With PBE, we obtain for the (110) surface of cubic ITl (Fm3̄m, #225) (15.1 Å thin film) a γ_surf of 0.11 J/m2.

With MACE-MPA-0 (machine-learned potential), we obtain for monoclinic ordered Sn₀.₅Ge₀.₂₅Si₀.₂₅O₂ (C2, #5) a volume of 18.2 Å³/atom.